Calculated properties

[PBE0-D3(BJ)//ωB97X-D3(BJ)] dissociative ionization of gaseous Co(SiCl3)(CO)4 by electron impact to give Co(SiCl3)(CO)3 + CO⁺ + 2 e⁻ (remark: not checked against measurements; the double hybrid and the other functionals disagree): thermochemical onset at 0 K = 15.56 eV
[r2SCAN-D4//ωB97X-D3(BJ)] the gas-phase dissociative electron attachment e⁻ + ZnEt(OEt) → Zn(OEt)⁻ + C2H5 (remark: not checked against measurements): thermochemical onset at 0 K = 1.12 eV